Computed values

According to diffusion Monte Carlo on cohesion (with LDA's fixed nodes, against r2SCAN), rhombohedral Be2HP (R-3m, no. 166) has a correction by diffusion Monte Carlo to the cohesive energy of -0.23 eV per atom.
At the diffusion Monte Carlo on cohesion (with LDA's fixed nodes, against r2SCAN) level, monoclinic As3Be6P (C2, no. 5) shows a correction by diffusion Monte Carlo to the cohesive energy of -0.29 eV per atom.
According to diffusion Monte Carlo on cohesion (with LDA's fixed nodes, against r2SCAN), orthorhombic B2C2Mg (Pnnm, no. 58) has a correction by diffusion Monte Carlo to the cohesive energy of -0.12 eV per atom.